Computed values

| compound | system | theory | remark | ΔEa,app (covered − clean), with gas-phase reference states [eV] |
|---|---|---|---|---|
| CH3OH* → CH3O* + H* on acac-precovered Ir(111) (1.9 acac/nm²) | 1.61 nm² cell, acac: acetylacetonate | optB88-vdW//rev-vdW-DF2 | the same calculation in rev-vdW-DF2 missed its lab check on clean surfaces' barriers; the barrier may be too high, as the path starts above the reactants' lowest state; the clean surface's cell may differ in width | -0.07 |
| elementary step SiH3CH3* → CH3* + SiH3* on NiSi(111) (Ni/Si termination) precovered with 2.6 PF3 per nm² | lateral cell area: 1.16 nm² | RPBE//rev-vdW-DF2 | the clean surface was searched harder than the layer | 0.53 |
| the reaction Ni(CH2CHCH2)(Cp)* → Ni(CH2CHCH)(Cp)* + H* on Ni-terminated δ-Ni2Si(100) (axes b < a < c) precovered with 4.8 I per nm² | 1.05 nm² cell | optB88-vdW//rev-vdW-DF2 | the same calculation in rev-vdW-DF2 missed its lab check on clean surfaces' barriers; the barrier may be too high, as the path starts above the reactants' lowest state; the layer rearranges into a higher form than its reference, and a lower one may exist; it binds differently on the clean surface | 2.99 |
| elementary step CH3CH2I* → CH2CH2I* + H* on I-covered Mo(110) with 5.3 preadsorbed I atoms per nm² | lateral cell area: 1.12 nm² | r2SCAN+rVV10//rev-vdW-DF2 | the same calculation in rev-vdW-DF2 missed its lab check on clean surfaces' barriers; the barrier may be too high, as the path starts above the reactants' lowest state; the clean surface's value is doubtful; the saddle is mainly another motion than the bond's breaking; further bonds break past the saddle | 1.31 |
| step Si3H8* + F* → SiH3SiH2SiH2* + HF* on Si-terminated TaSi2(10-12) at a pre-existing F coverage of 15.7 per nm² | lateral cell area: 1.53 nm² | r2SCAN+rVV10//rev-vdW-DF2 | the same calculation in rev-vdW-DF2 missed its lab check on clean surfaces' barriers; the layer has a lower arrangement that the search missed; the barrier may be far too high, as the path may not begin at the reactant's lowest pose; the surface itself rearranges; the layer rearranges into a higher form than its reference, and a lower one may exist; the search may have missed a lower arrangement of the layer; may include a further rebuilding of the surface; the clean surface was searched harder than the layer; it binds differently on the clean surface; the clean surface's value is doubtful | 1.33 |
| surface step AlH3(N(CH3)3)* → N(CH3)3* + AlH3* on F-precovered Rh(111) (9.9 F per nm²) | lateral cell area: 1.01 nm² | r2SCAN+rVV10//rev-vdW-DF2 | the same calculation in rev-vdW-DF2 missed its lab check on clean surfaces' barriers; the energy of spin polarization is rev-vdW-DF2's; the clean surface was searched harder than the layer; the slab's lower magnetic state isn't used | 1.30 |
| CH3CH2I* → C2H5* + I* step on the (0001) facet of Ru precovered with 1.3 DMBD per nm² | 1.59 nm² cell, dmbd: 2,3-dimethylbutadiene | optB88-vdW//rev-vdW-DF2 | the same calculation in rev-vdW-DF2 missed its lab check on clean surfaces' barriers; the clean surface's cell may differ in width; further bonds break past the saddle | 0.15 |
| dissociation of adsorbed HCl into adsorbed Cl and H on Al-terminated RuAl(100) precovered with 5.6 Cl per nm² | lateral cell area: 1.07 nm² | r2SCAN+rVV10//rev-vdW-DF2 | the same calculation in rev-vdW-DF2 missed its lab check on clean surfaces' barriers; the search may have missed a lower arrangement of the layer; it binds differently on the clean surface; the clean surface's value is doubtful | -0.28 |
| the reaction Co(tmeda)Cl2* + Si* → Co(tmeda)Cl* + SiCl* on Si-terminated CoSi2(111) precovered with 16.1 Si per nm² | 1.49 nm² cell, tmeda: tetramethylethylenediamine | rev-vdW-DF2 | this method missed its lab check on clean surfaces' barriers; the barrier may be too low, as DFT didn't follow the whole path; the clean surface was searched harder than the layer; only an estimate, as no saddle converged; a reactant or product has no intact minimum; it binds differently on the clean surface | 1.39 |
| reaction SiH3N(CH3)2* → N(CH3)2* + SiH3* on Si-terminated C54-TiSi2(111) precovered with 3.9 (Cp) per nm² | lateral cell area: 1.82 nm² | RPBE//rev-vdW-DF2 | the layer has a lower arrangement that the search missed; the surface itself rearranges; the layer rearranges into a higher form than its reference, and a lower one may exist; getting through the layer probably has a higher barrier; it binds differently on the clean surface; the clean surface's cell may differ in width; the clean surface's value is doubtful | 1.81 |
| bond cleavage in SiHCl3* yielding SiCl3* and H* on the Co/Si-terminated (100) facet of CoSi decorated with Si adatoms at 13.7 nm⁻² | lateral cell area: 1.17 nm² | optB88-vdW//rev-vdW-DF2 | the same calculation in rev-vdW-DF2 missed its lab check on clean surfaces' barriers; it binds differently on the clean surface; the clean surface's value is doubtful | 1.25 |
| elementary step Ni(CO)4* → Ni(CO)3* + CO* on NiAl(110) (Al/Ni termination) precovered with 5.3 CH3 per nm² | lateral cell area: 0.94 nm² | optB88-vdW//rev-vdW-DF2 | the same calculation in rev-vdW-DF2 missed its lab check on clean surfaces' barriers; the clean surface was searched harder than the layer; the clean surface's value is doubtful | 0.14 |
| CH2N(ads) → HCN(ads) + H(ads) on θ-CuAl2(001) (Al termination, N precoverage 8.2 nm⁻²) | lateral cell area: 1.46 nm² | rev-vdW-DF2 | this method missed its lab check on clean surfaces' barriers; the layer has a lower arrangement that the search missed; the surface itself rearranges; the layer rearranges into a higher form than its reference, and a lower one may exist; the search may have missed a lower arrangement of the layer; may include a further rebuilding of the surface | -0.65 |
| the reaction Al(CH3)2Cl* → Al(CH3)Cl* + CH3* on Al/Sc-terminated Al3Sc(111) precovered with 2.5 (MeCp) per nm² | 2.03 nm² cell | rev-vdW-DF2 | this method missed its lab check on clean surfaces' barriers; the surface itself rearranges; the layer rearranges into a higher form than its reference, and a lower one may exist; may include a further rebuilding of the surface; the clean surface's cell may differ in width | 0.65 |
| surface reaction SiCl4* → SiCl3* + Cl* over Si-terminated Mo3Si(110) with a preadsorbed Cl density of 4.4 per nm² | lateral cell area: 1.35 nm² | optB88-vdW//rev-vdW-DF2 | the same calculation in rev-vdW-DF2 missed its lab check on clean surfaces' barriers; DFT didn't follow the whole path; it binds differently on the clean surface; the clean surface's value is doubtful | -0.15 |
| SiCl4* → SiCl3* + Cl* on Ru/Si-terminated RuSi(110) (CsCl-type) with 6.2 Cl per nm² already adsorbed | lateral cell area: 0.97 nm² | rev-vdW-DF2 | this method missed its lab check on clean surfaces' barriers; the search may have missed a lower arrangement of the layer; DFT didn't follow the whole path; the clean surface's value is doubtful | 1.05 |
| the reaction MoOCl4* → MoCl4* + O* on Si-terminated tetragonal MoSi2(112) precovered with 7.3 H per nm² | 1.24 nm² cell | rev-vdW-DF2 | this method missed its lab check on clean surfaces' barriers; the barrier may be too high, as the path starts above the reactants' lowest state; the surface itself rearranges; the layer rearranges into a higher form than its reference, and a lower one may exist; the clean surface's value is doubtful | 1.51 |
| splitting of Al(CH3)Cl* into AlCl* and CH3* on the aluminum-terminated (110) face of Al3Ta already carrying 9.3 adsorbed carbon atoms per square nanometer | lateral cell area: 1.4 nm² | r2SCAN+rVV10//rev-vdW-DF2 | the same calculation in rev-vdW-DF2 missed its lab check on clean surfaces' barriers; the layer has a lower arrangement that the search missed; the surface itself rearranges; the search may have missed a lower arrangement of the layer; may include a further rebuilding of the surface; the clean surface was searched harder than the layer; only an estimate, as no saddle converged | -1.72 |
| reaction Pt(CH2CHCH2)2* → Pt(CH2CHCH2)* + CH2CHCH2* on Si-terminated PtSi(011) (axes b < a < c) precovered with 15.8 Si per nm² | lateral cell area: 1.58 nm² | r2SCAN+rVV10//rev-vdW-DF2 | the same calculation in rev-vdW-DF2 missed its lab check on clean surfaces' barriers; the barrier may be far too high, as the path may not begin at the reactant's lowest pose; the surface itself rearranges; the search may have missed a lower arrangement of the layer; it binds differently on the clean surface | 1.49 |